According to rev-vdW-DF2, MgSnN2 in R-3m (remark: doubtful: it includes the strain energy of another functional's geometry) has a heat of formation of -0.28 eV atom⁻¹.